Computed values

Task: estimate the PBE result for ordered Hf0.5Zr0.5O2 (I-4m2).
Answer: cell volume per atom 14 A^3/atom

Q: What does PBEsol give for GaFe3O6 (R3)?
A: The cell volume per atom is 10 A^3/atom.